| Compound | Space group | System | Method | Remark | Calculated largest spacing between adjacent energy levels near the Fermi level [eV] | Calculated E_gap (HOMO-LUMO) [eV] | expt. |
|---|---|---|---|---|---|---|---|
| S8 Sn3 Ti1 | #166 | - | DFT (LDA) | - | 0.267 | 0.267 | - |
| monoclinic Ga2Se3 | - | Ge at the Ga position (site 2 of 2), 1 in 12 | DFT (PBE) | doubtful: the moment doesn't fit the electron count, so bands are partly filled on this k-mesh | 0.412 | 0.000 | undoped Ga2Se3 (β, Cc): band gap 1.98 eV (300 K, indirect, optical absorption) |
| Al3 As3 B2 P2 | #160 | Si at the P position (next to 1 B), 1 in 6 | hybrid DFT (HSE06) | - | 1.058 | 0.000 | - |
| Ge3 O8 Pb1 | #71 | neutral missing Ge atom (site 1 of 2), 24-atom cell | DFT (PBEsol) | doubtful: the moment doesn't fit the electron count, so bands are partly filled on this k-mesh | 0.650 | 0.000 | - |